DFT results

[DFT-r2SCAN] triclinic SiO2 [P1], Nb_Si (site 2 of 4), 5% Nb (remark: doubtful: differences from other cells or methods may come from unequal k-meshes, smearings or other settings): largest spin moment on one atom = 0.698 μB